DFT-HSE06 gives an interstitial O<sub>2</sub> molecule in a-InGaO with In:Ga = 1:5 (at a site beside a void where it rests at charge 0 as a triplet O2 molecule, with O bonded to no metal, and O bonded to no metal) (remark: a learned potential made the glass; not checked against measurements, and a related check on crystals missed; one site in one model; includes a lasting rearrangement of the glass) an effective correlation energy U of 0.37 eV.

DFT-HSE06 gives a substitutional nitrogen impurity (N_O) in amorphous InGaZnO<sub>4</sub> (at an O site originally bonded to Ga at 1.85 Å, Zn at 2.05 Å, In at 2.16 Å, In at 2.55 Å) (remark: a learned potential made the glass; not checked against measurements, and a related check on crystals missed; a single hole may be bound too weakly; one site in one model) an effective correlation energy U of 0.03 eV.